First-principles data

Task: estimate the DFT-PBEsol result for In3AlP4 (I-42m).
Answer: elastic stiffness constant C33 102.0 GPa, elastic stiffness constant C44 46.79 GPa, Poisson's ratio νH in the Hill approximation 0.288, Vickers hardness (empirical model) 5.328 GPa, aggregate compressional wave velocity VP 5.261 km s⁻¹ and S-wave velocity of the polycrystalline material 2.871 km s⁻¹

Task: estimate the DFT-r2SCAN result for NbTa2Mo5 (I4/mmm).
Answer: enthalpy of formation -0.15 eV atom⁻¹